Simulation summary

1. NiAsS (nickel arsenide sulfide) (Pmn2_1): SevenNet-l3i5 (machine-learned potential) softest optical mode frequency at q = 0 (negative if unstable) 101.5 1/cm
2. Mg4Cd2TeSe5 (P1), uniaxial strain ε = -1% along [001]: PBEsol softest optical mode frequency at q = 0 (negative if unstable) 38.11 1/cm, orientationally averaged electronic relative permittivity ε_r,∞ 5.699, mean long-wavelength refractive index 2.387